trigonal MgZn2S3 (No. 156) (+3% biaxial strain in the (0001) plane, other dimensions held) was studied in LDA, where its mean distance to the nearest neighbour equals 2.341 Å, its shortest distance from Zn to its first shell of neighbours equals 2.314 Å and its longest distance from Zn to its first shell of neighbours equals 2.371 Å. Within SevenNet-0 (machine-learned potential), zinc-blende InBi is found to have a shear modulus (Hill average) of 10.34 GPa and a Young's modulus (Hill average) of 28.06 GPa. Within PBEsol, rhombohedral La3ScO6 (No. 146) is found to have a mean electron mass of 0.79 m_e. Within HSE06@PBE, monoclinic WMo2S6 (No. 8) is found to have a calculated band gap of 1.3 eV.